Computed values

Cl on C's site next to Mg on Si's site in 4H-SiC in P63mc (4H polytype, charge 0, spin 1/2, on the hexagonal site of C and the quasi-cubic site of Si, about C1 symmetry, nucleus: Si with 3 C at 1.83 Å, 1 Cl at 2.47 Å and 3 Si at 2.61 to 2.64 Å, with the most spin) was studied in HSE06 hybrid DFT (remark: the isotropic part lacks core polarization), where its ²⁹Si Fermi contact term equals -111 MHz and its ²⁹Si anisotropic hyperfine parameter b (with A∥ = a + 2b) equals -47.5 MHz.
Au on Si's site next to Se on Si's site in diamond cubic Si in Fd-3m (charge 0, spin 1/2, about Cs symmetry, nucleus: Si with 4 Si at 2.35 to 2.36 Å, 5.82 Å from the atom with the most spin, mean of 2 alike) was studied in DD-PBE0 on HSE06 geometries (remark: sensitive to the k-mesh; the isotropic part lacks core polarization), where its ²⁹Si Fermi contact term equals -10.0 MHz and its ²⁹Si anisotropic hyperfine parameter b (with A∥ = a + 2b) equals -2.03 MHz.